Calculated properties

tetragonal ordered In0.5Ga0.5N (I-42d), (110) facet, t_film = 6.8 Å | RPBE (remark: doubtful: it includes the strain energy of another functional's geometry) | surface energy 1.33 J/m²